First-principles data

compound & system & theory & remark & result \\
\hline
A-type lanthanum(III) oxide & defect pair of H in an interstitial position and Si replacing La, charge state +2 & r2SCAN & such values missed their lab check, which had only other elements & initial-state La 3d BE shift vs. pristine bulk (one atom, 3.2 Å from defect center) 0.41 eV; initial-state La 3d BE shift vs. pristine bulk (one atom, 3.3 Å from defect center) 0.39 eV; initial-state chemical shift of the La 3d binding energy with respect to the defect-free host, averaged over 2 atoms located 3.6 Å from the center of the defect 0.23 eV; initial-state chemical shift of the La 3d binding energy with respect to the defect-free host, averaged over 2 atoms located 3.9 Å from the center of the defect 0.32 eV; lanthanum 3d initial-state core-level shift (CLS) in binding energy with respect to the pristine crystal, for the one atom with the lower value among 2 inequivalent types 4.6 Å from the center of the defect 0.27 eV; initial-state La 3d core-level binding energy shift relative to the pristine crystal for an atom 4.6 Å from the defect center (higher value of 2 inequivalent site types at that distance) 0.40 eV \\
m-ZrO$_2$($\bar{1}$11) surface hydroxylated with 4.5 bridge-bonded OH per nm² & reaction (O)2Zr(NMe2)2* + H2O → (O)2Zr(NMe2)(OH)* + HNMe2 (co-reactant's ligand exchange; following O-H* + Zr(NMe2)4 → O-Zr(NMe2)3* + HNMe2 and then O-H* + O-Zr(NMe2)3* → (O)2Zr(NMe2)2* + HNMe2; the grafted Zr is bonded to four O of the surface), periodic surface cell, 1.33 nm² & ωB97M-V//r2SCAN+rVV10 & r2SCAN+rVV10 missed its lab check on barriers; a higher saddle may lie on the way; the path ends above the lowest product, and the step's own rise may be far lower; the saddle covers only a later part of the step & maximum uphill energy along the full pathway through desorption, from any state to any later one 1.69 eV \\
InGaZnO$_4$ (amorphous, surface OH: 6.9 nm⁻²) & band of the Ga-O stretch of O bonded to Ga and Hf (mixed with the Hf-O stretch of O bonded to Ga and Hf; one mode per cell) at the reacting site after the step O-H* + HfCl4 → O-HfCl3* + HCl, supercell cross-section 1.2 nm² & PBEsol & not checked against measurements; one small patch, and a learned potential made the glass; the product may have lower forms; rough, from few k-points & I$_{IR}$ per cell (in-plane, x + y) 33 km/mol \\
8-formula-unit BaTiO$_3$ perovskite supercell with 1 La substituted for Ba and 1 N for O & most stable configuration found, fully relaxed, monoclinic Cm, pseudocubic a ≤ b ≤ c & PBEsol & not checked against measurements & a-axis length 3.965 Å; b-axis lattice constant 3.965 Å; cell parameter along the c axis 4.010 Å; V$_f$.u. 63.03 Å^3; average bond angle at the anions bridging octahedra 172.7 °; largest cell-angle deviation Δθ$_{max}$ from 90° 0.1 ° \\